Simulation summary

Q: What does r2SCAN give for Sr4CoTaO8 [Cmmm, no. 65]?
A: The compression modulus is 142 GPa.

Task: estimate the r2SCAN+rVV10 result for KYHgSe$_{3}$ [Cmcm].
Answer: net magnetic moment μ 0.00 Bohr magnetons per atom